Computed values

ScHBrCl (Cmc21) was studied in HSE06+D3, where its magnetization M equals 0.0 μ_B/atom.

Within DFT-r2SCAN, LaNiBiH2 (P63/mmc) is found to have a magnetization M of 0.0 μ_B/atom.